DFT results

crystal & case & theory & remark & result \\
\hline
amorphous SiO2 with 4.1×10¹⁴ OH/cm² & reaction O-H* + Ru(EtCp)2 → O-Ru(EtCp)* + EtCpH (Ru(EtCp)2 = bis(ethylcyclopentadienyl)ruthenium) at a full inhibitor layer of dichlorodimethylsilane (bound by SiMe2Cl2 + H* → SiC2H6Cl* + HCl; 2.8 per nm²), 1.45 nm² cell, gas at 10 Pa & transition-state theory on r2SCAN+rVV10 & not checked against measurements; one patch of a glass that a learned potential made; the slab has a lower form; with estimated vibrations & Arrhenius parameter Ea for the rate constant from the adsorbed state at 250 °C 2.31 eV; log10 of the forward prefactor in s⁻¹ at 250 °C, with the adsorbed state as the initial state 11.1; log10 of the forward rate constant from the adsorbed state (s⁻¹) at 250 °C -11.1; base-10 logarithm of the reverse rate coefficient in s⁻¹ at 250 °C 9.4; activation energy from the local Arrhenius slope for gaseous product desorption at 250 °C 0.74 eV; log10(ν_des / s⁻¹) of the gaseous product at 250 °C 17.7 \\
bare W(110) & reaction Ru(EtCp)2 → C14H17Ru* + H* (by C-H scission; Ru(EtCp)2 = bis(ethylcyclopentadienyl)ruthenium) at a full inhibitor layer of aniline (bound by aniline → C6H6N* + ½ H2; 2.0 per nm²), 1.48 nm² cell, gas at 10 Pa & transition-state theory on optB88-vdW//r2SCAN+rVV10 & not checked against measurements; with estimated vibrations & Arrhenius parameter Ea for the rate constant from the adsorbed state at 250 °C 0.46 eV; log10 of the forward rate constant from the adsorbed state (s⁻¹) at 250 °C 8.2; base-10 logarithm of the reverse rate coefficient in s⁻¹ at 250 °C 4.5; log10 γ (γ = reaction probability per collision) at 250 °C -0.1 \\
β-Si3N4(0001) with 6.0 OH and 6.0 NH per nm² & reaction O-H* + MoO2Br2 → O-MoO2Br* + HBr, 1.50 nm² cell, gas at 10 Pa & transition-state theory on HSE06-D3(BJ)//r2SCAN+rVV10 & r2SCAN+rVV10 missed its lab check on sticking probabilities; the slab has a lower form & Arrhenius parameter Ea for the rate constant from the adsorbed state at 250 °C 0.86 eV; log10 of the forward rate constant from the adsorbed state (s⁻¹) at 250 °C 5.4; base-10 logarithm of the reverse rate coefficient in s⁻¹ at 250 °C 8.9; log10 γ (γ = reaction probability per collision) at 250 °C -4.6 \\
bare ruthenium(0001) & reaction Hf(NMe2)4 → C8H23HfN4* + H* (by C-H scission; Hf(NMe2)4 = tetrakis(dimethylamido)hafnium) at a full inhibitor layer of 1,3-dimethylimidazol-2-ylidene (bound by IMe → C5H7N2* + ½ H2; 3.8 per nm²), 1.57 nm² cell, gas at 10 Pa & transition-state theory on r2SCAN+rVV10 & not checked against measurements; a higher saddle may lie on the way; with estimated vibrations & Arrhenius parameter Ea for the rate constant from the adsorbed state at 250 °C 2.79 eV; log10 of the forward prefactor in s⁻¹ at 250 °C, with the adsorbed state as the initial state 8.6; log10 of the forward rate constant from the adsorbed state (s⁻¹) at 250 °C -18.3; log10 γ (γ = reaction probability per collision) at 250 °C -31.4 \\